Simulation summary

Compound	Space group	System	Theory	Result
TaAt4	C2/m	Te substituting for At (site 3 of 3), 1 in 24	PET-MAD-S 1.6+D3(BJ) (machine-learned potential)	substitutional energy 0.83 eV
Ca$_3$Cu$_2$Ga$_9$	Immm	$\mathrm{Si_{Ga}}$ (6-fold site), doped with 11.1% silicon	r2SCAN meta-GGA	cell parameter a 4.209 Å; b 9.741 Å; length of lattice vector c 12.37 Å; average distance from the impurity site to the 6 nearest atoms 2.619 Å; change in cell volume per atom -0.059 %